| formula | symmetry | case | method | remark | result |
|---|---|---|---|---|---|
| Cu-doped Σ7 (321)[-111] symmetric tilt grain boundary in bcc Mo | - | one segregated atom for every 0.93 nm² of boundary | r²SCAN | only its sign was checked against measurements | Δ(2γ_int) per solute atom in the Rice-Wang model, solute at its most stable site on either fracture surface (negative = embrittling) -0.29 eV; Δ(2γ_int), solute at its most stable site on either fracture surface -0.05 J m⁻² |
| amorphous 2:1:1 indium-gallium-zinc oxide | - | Ga atom (bonded to 4 O; 3.77 Å from the defect) at interstitial H (charge -1; as H on metal; nearest metals Ga at 1.5 Å, In at 2.3 Å, In at 2.9 Å, In at 3.1 Å and In at 3.3 Å) | r²SCAN | such values missed their lab check; a learned potential made the glass; usually not the lowest form at this charge; includes a lasting rearrangement of the glass | ⁷¹Ga quadrupole coupling constant (C_Q) 11.5 MHz; asymmetry parameter of the nuclear quadrupole interaction 0.35 |
| α-cristobalite SiO2(101) with 4.9 single silanols per nm² | - | Hf atom (in Cl2HHfS; bonded to 2 Cl and S, and to 2 O of the surface) of the adsorbed product of the step O-HfCl3* + H2S → O-HfCl2(SH)* + HCl (earlier: HfCl4 binds at O-H and loses Cl as HCl), coverage 0.61 per nm² | HSE06 ΔSCF on r²SCAN+rVV10 geometries | not checked against measurements; the product may have lower forms; less sure for a transition metal in a compound | Hf 4f7/2 binding energy shift relative to Hf bonded to 4 Cl in gas-phase HfCl4 -1.28 eV |
| gas-phase reaction Hf(NMe2)3(NEtMe) → Hf(NHMe)(NMe2)3 + C2H4 | - | - | ωB97M-V//PBE0-D3(BJ) | not checked against measurements | heat of reaction at 298 K (ΔH, negative if exothermic) 86.5 kJ mol⁻¹; reaction free energy at 298 K and 1 bar 33 kJ mol⁻¹; reaction free energy at 500 K and 1 bar -4 kJ mol⁻¹; reaction free energy at 700 K and 1 bar -40 kJ mol⁻¹ |
| H2* → 2 H* on Ir(111) | - | - | RPBE//rev-vdW-DF2 | a stray imaginary mode, so a lower structure may lie near; the saddle is mainly another motion than the bond's breaking | activation energy (E_a) relative to the adsorbed reactant state 0.16 eV; E_a,app (from the gas-phase reactant) 0.18 eV |
| decomposition of CH3CH2CH2C* to CH3CH2CHC* and H* on the Sc/Si-terminated (010) surface of ScSi indexed with c < a < b | - | - | harmonic transition-state theory on RPBE//rev-vdW-DF2 | the program warned about an electronic state | log10 k_fwd (s⁻¹) at 200 °C 6.6; log10 k_fwd (s⁻¹) at 300 °C 7.8; log10 k_fwd (s⁻¹) at 400 °C 8.6; log10 of the reverse reaction rate per site in s⁻¹ at unit coverages and 300 °C 5.8 |
| GaMe3 adsorbed on W(110), with half a layer of O in threefold hollows (2×1) | - | molecular adsorbate, areal density 0.88 nm⁻² | rev-vdW-DF2 | not checked against measurements; at best metastable, as a reacted form is lower in r2SCAN+rVV10 | ΔE_ads (negative means binding) -0.64 eV |
| V_O with added F near the a-Al2O3/a-SiO2 interface | - | 1.2 Å into the a-Al2O3 from interface 1 | r²SCAN | one site in one model; not checked against measurements | energy required to remove the F atom to a free neutral atom at fixed defect charge +1 7.32 eV; energy released on binding a free F atom, with the Fermi level at the conduction-band minimum of amorphous Al2O3 5.58 eV |
| single gas-phase pair of neutral S and Ir atoms | - | most stable electronic state found, E = 0 for the dissociated atoms | scalar-relativistic PBE0 | not checked against measurements | interaction energy ΔE_int at 0.3 Å 7218.6 eV; interaction energy ΔE_int at 0.35 Å 4839.7 eV; interaction energy ΔE_int at 0.4 Å 3353.8 eV; interaction energy ΔE_int at 0.45 Å 2369.3 eV; interaction energy ΔE_int at 0.5 Å 1706.0 eV; interaction energy ΔE_int at 0.6 Å 942.8 eV |
| *RuH2(PF3)3 → *RuH(PF3)3 + *H on RuAl(100) (Al-terminated) | - | - | RPBE//rev-vdW-DF2 | - | activation energy (E_a) relative to the adsorbed reactant state 0.25 eV |
| dissociation of adsorbed Mo(NH)Cl4 into adsorbed MoNCl4 and H on Mo/N-terminated β-Mo2N(001) | - | - | r²SCAN+rVV10//rev-vdW-DF2 | this method puts whole depositions too far uphill | ΔE of reaction with adsorbates at infinite separation 0.36 eV |
| BaAuSn3 intermetallic | #107 | structure optimized with r2SCAN | PBEsol + Boltzmann transport with a constant mean free path | the same calculation in r2SCAN missed its lab check; so anisotropic that a polycrystal's value can lie far from the mean | low-field ordinary Hall constant at 295 K for a field applied along the a direction (positive if hole-like) 11.7 ×10⁻¹⁰ m³/C; low-field ordinary Hall coeff. (295 K, B ∥ c, n-type negative) 5.77 ×10⁻¹⁰ m³/C; low-field ordinary Hall constant at 295 K, averaged over field directions (positive if hole-like) 9.74 ×10⁻¹⁰ m³/C |
| reaction (CH3)3CNH2(g) → 5/4 C(s) + 1/2 N2(g) + 11/4 CH4(g) | - | - | r²SCAN+rVV10//rev-vdW-DF2 | not checked against measurements | electronic contribution to the reaction energy -0.49 eV; Gibbs free energy of reaction at 200 °C and 1 bar partial pressure of each gas -2.15 eV; Gibbs free energy of reaction at 300 °C and 1 bar partial pressure of each gas -2.44 eV; Gibbs free energy of reaction at 400 °C and 1 bar partial pressure of each gas -2.73 eV |
| interstitial O in amorphous Ga2O3 | - | at a site where it rests at charge 0 as a peroxide ion, with O bonded to Ga at 2.07 Å, Ga at 2.08 Å, and O bonded to Ga at 1.92 Å, Ga at 1.96 Å | HSE06 (relaxed in HSE06) | a learned potential made the glass; not checked against measurements, and a related check on crystals missed; the RPA puts such levels lower in energy; one site in one model | trap depth E_c − E_t (0/2-) 1.51 eV |
| the reaction CCHCHO* → CCHCO* + H* on Co(0001) | - | - | r²SCAN+rVV10//rev-vdW-DF2 | not checked against measurements | ΔE of reaction with adsorbates at infinite separation 0.09 eV |
| the reaction TaCp(CO)3* → Ta(CO)3* + (Cp)* on Si-terminated TaSi2(10-12) | - | - | RPBE//rev-vdW-DF2 | this method puts whole depositions too far uphill; the surface itself rearranges | ΔE of reaction with adsorbates at infinite separation 0.03 eV |